Calculations on trigonal HfSTe [P3m1, #156] with PBE+D3(BJ) yield a density of states within about 0.2 eV of the Fermi level of 0.222 states/eV per atom and a mean Fermi velocity of 3.876 10⁵ m/s.
With DFT (PBE), we obtain for a (11-20)-oriented slab of AuAg (~9 Å thick ({110} of the parent cubic lattice), outermost Ag replaced by Pd) a density of states within about 0.2 eV of the Fermi level of 0.344 states/eV per atom.
Calculations on tetragonal Si3C2Ge [I-4m2, #119] with DFT (PBE) yield a density of states within about 0.2 eV of the Fermi level of 0.186 states/eV per atom.
With DFT (PBE), we obtain for orthorhombic HfTiGe2Si2(110) [F222, #22] (4.4 Å thin film) a density of states within about 0.2 eV of the Fermi level of 0.581 states/eV per atom.